DFT results

Compound	System	Method	Remark	E_TS relative to the separated reactants [eV]	Transition-state energy relative to the adsorbed state [eV]	Transition-state energy difference between the inhibited and uninhibited surfaces (inhibited − uninhibited, each at its best site) [eV]	Energy change of reaction from isolated reactants to adsorbed products [eV]	Energy of the separated products relative to the separated reactants [eV]
a-SiO₂ with a surface OH coverage of 4.1 per nm²	reaction O-H* + Hf(MeCp)2Me(OMe) → O-Hf(MeCp)2Me* + MeOH (Hf(MeCp)2Me(OMe) = methoxo(methyl)bis(methylcyclopentadienyl)hafnium) at a full inhibitor layer of bis(dimethylamino)dimethylsilane (bound by SiMe2(NMe2)2 + H* → SiC4H12N* + C2H7N; 2.1 per nm²), 1.45 nm² cell	rev-vdW-DF2//r2SCAN+rVV10	not checked against measurements; one patch of a glass that a learned potential made; the slab has a lower form	0.78	1.66	1.51	0.80	1.02